First-principles data

ScNiGe in I4/mmm by PBE -> magnetic moment per atom 0.00 Bohr magnetons per atom
copper niobium iodide CuNbI6 in Amm2 by r²SCAN+rVV10 -> magnetic moment per atom 0.00 Bohr magnetons per atom
barium nickel manganese oxide Ba2NiMn2O5 in I-4m2 by r2SCAN -> magnetic moment per atom 0.00 Bohr magnetons per atom
strontium mercury fluoride SrHgF4 in I41/amd by r²SCAN+rVV10 -> magnetic moment per atom 0.00 Bohr magnetons per atom
AlC3Ta4 MAX phase by PBE -> magnetic moment per atom 0.00 Bohr magnetons per atom
AsBaMnSb in Imm2 by r²SCAN+rVV10 -> magnetic moment per atom 0.00 Bohr magnetons per atom
TiSbTe2 in R-3m by r²SCAN+rVV10 -> magnetic moment per atom 0.00 Bohr magnetons per atom
CsNbTe3 in P63mc by r2SCAN -> magnetic moment per atom 0.00 Bohr magnetons per atom
Hf3In intermetallic in Pm-3n by r2SCAN -> magnetic moment per atom 0.00 Bohr magnetons per atom
TaNiAl intermetallic in F-43m by r2SCAN -> magnetic moment per atom 0.00 Bohr magnetons per atom
HHoO2 in Pmn21 by r²SCAN+rVV10 (remark: 4f moments left out) -> magnetic moment per atom 0.00 Bohr magnetons per atom
hafnium germanide HfGe2 in Cmcm by PBE -> magnetic moment per atom 0.00 Bohr magnetons per atom
CaO4SiSr in Pnma by r2SCAN -> magnetic moment per atom 0.00 Bohr magnetons per atom
lithium nickel zinc boride Li3Ni7Zn2B6 in C222 by r2SCAN -> magnetic moment per atom 0.00 Bohr magnetons per atom
actinium nickel iron oxide Ac2NiFeO6 in Fm-3m by r2SCAN -> magnetic moment per atom 0.00 Bohr magnetons per atom
Hf4Os7As6 in Im-3m by PBE -> magnetic moment per atom 0.00 Bohr magnetons per atom